DFT results

| crystal | space group | case | method | calculated energy band gap [eV] |
|---|---|---|---|---|
| Ga2NP(110) slab | Pmc2_1, No. 26 | 6.1 Å slab | HSE06 | 2.7 |
| Al8CuRu3(010) slab | Immm, No. 71 | 8.3 Å slab | HISS | 0.0 |
| YPd7Si2 | I4/mmm | (100) surface, 6.0 Å film | r2SCAN+D3(BJ) | 0.0 |
| Zr3IrRh2Zn3 | P-62m | - | HSE06 | 0.0 |
| LaAgPb | P63mc | (11-20) surface, 9.7 Å film | HSE06 | 0.0 |
| BCo2Fe(010) slab | Pnma, No. 62 | 9.8 Å slab | HSE06 | 0.0 |
| CFSr(010) slab | C2/m, No. 12 | 10.2 Å slab | LDA | 3.0 |
| Al3NbRu6Ti2(10-10) slab | P-3m1, No. 164 | 3.7 Å slab | r2SCAN+SOC | 0.0 |
| Al7Ga2W2 | - | (010)-oriented slab, about 12 Å thick, orientation given in the ordered crystal's axes, with cadmium in place of the outermost gallium | LDA (VWN) | 0.0 |
| As3Bi5Se12 | Pm, No. 6 | - | LDA | 0.6 |
| Bi2CuTi4(101) slab | I4/mcm, No. 140 | 10.9 Å slab | PBEsol | 0.0 |
| thortveitite (Sc2Si2O7) | C2/m | - | DSH | 8.4 |